cubic yttrium sesquioxide, silicon incorporated on the yttrium sublattice, net charge -1, at the Y lattice position having 6 O atoms 2.25 to 2.33 Å away by r2SCAN (remark: such values missed their lab check, which had only other elements) → initial-state Y 3d binding-energy shift from the perfect crystal (one atom 3.4 Å from the defect's centre, the 3rd highest in value of 3 sorts there) -0.20 eV, initial-state Y 3d binding-energy shift from the perfect crystal (one atom 3.4 Å from the defect's centre, the 2nd highest in value of 3 sorts there) -0.11 eV, initial-state Y 3d binding-energy shift from the perfect crystal (one atom 3.4 Å from the defect's centre, the highest in value of 3 sorts there) 0.04 eV, initial-state Y 3d binding-energy shift from the perfect crystal (one atom 3.5 Å from the defect's centre) -0.28 eV, initial-state Y 3d binding-energy shift from the perfect crystal (one atom 3.6 Å from the defect's centre, the lower in value of 2 sorts there) -0.18 eV, initial-state Y 3d binding-energy shift from the perfect crystal (one atom 3.6 Å from the defect's centre, the higher in value of 2 sorts there) -0.07 eV